Computed values

Q: What does PBEsol on HSE06 geometries give for a vacancy–Cl defect pair (V_O–Cl_O) in monoclinic zirconium dioxide in P21/c, no. 14 (charge +2, spin 1/2, on the O site with 3 Zr at a mean 2.09 Å and the O site with 3 Zr at a mean 2.09 Å, about C1 symmetry, nucleus: Zr with 6 O at 2.03 to 2.29 Å and 1 Cl at 2.55 Å, 6.07 Å from the atom with the most spin) (remark: hardly checked against measurements for such a metal; the orbital term is left out, and may be large; the isotropic part lacks core polarization)?
A: The ⁹¹Zr anisotropic hyperfine coupling constant b (A∥ = a + 2b) is -1.76 MHz.